r2SCAN+rVV10 with HSE06 band edges run on Ir(111)–1L GeSe interface (remark: this method failed a lab check: a barrier's change between two contacts, against spectra) finished: φBn = 0.933 eV, φBp = 0.938 eV
r2SCAN+rVV10 with HSE06 band edges run on orthorhombic W2C(010) contact on hexagonal BaAgP(0001) (remark: this method failed a lab check: a barrier's change between two metals on one substrate) finished: φBn = 0.95 eV, φBp = -0.21 eV
r2SCAN+rVV10 with HSE06 band edges run on Ta(110) on top of SrHfO3(001) finished: φBn = 1.46 eV
r2SCAN with HSE06 band edges run on V3Sn on c-BN(001) (remark: this method failed its lab check) finished: φBn = 2.93 eV, φBp = 2.86 eV
r2SCAN+rVV10 with HSE06 band edges run on cubic PrH2(111) contact on rhombohedral Al2O3(0001) (remark: this method failed a lab check: a barrier's change between two metals on one substrate; 4f levels left out) finished: φBn = 2.64 eV, φBp = 5.55 eV
r2SCAN with HSE06 band edges run on ScCu2Ga/GaN(000-1) contact (remark: this method failed its lab check) finished: φBn = 0.44 eV, φBp = 2.71 eV
r2SCAN with HSE06 band edges run on VNi2Ga/Ge(111) contact (remark: this method failed its lab check) finished: φBn = 0.65 eV, φBp = 0.00 eV
r2SCAN with HSE06 band edges run on TaS2/SiGe(110) contact (remark: this method failed its lab check) finished: φBn = 0.28 eV, φBp = 0.75 eV
r2SCAN+rVV10 with HSE06 band edges run on Ti(0001)–1L MoSSe (Se side down) interface (remark: this method failed a lab check: a barrier's change between two contacts, against spectra) finished: φBn = 0.89 eV, φBp = 1.057 eV
r2SCAN with hybrid band edges run on amorphous HfMgO3 on Ge7Sn (remark: a learned potential made the glass; this method failed its lab check) finished: CBO (HfMgO3 − Ge7Sn) = 3.295 eV, VBO (Ge7Sn − HfMgO3) = 2.852 eV
r2SCAN with hybrid band edges run on a-Si0.5Ti0.5O1.71N0.19/4H-SiC (remark: a learned potential made the glass; this method failed a lab check: barrier for electrons) finished: CBO (Si0.5Ti0.5O1.71N0.19 − 4H-SiC) = 0.677 eV
r2SCAN with HSE06 band edges run on TiAl on GaAs(110) (remark: this method failed a lab check: a barrier's change between two contacts on one III–V crystal; this method failed a lab check: a barrier's change between two nitrides or other such compounds on Si or Ge) finished: φBn = 0.31 eV, φBp = 0.92 eV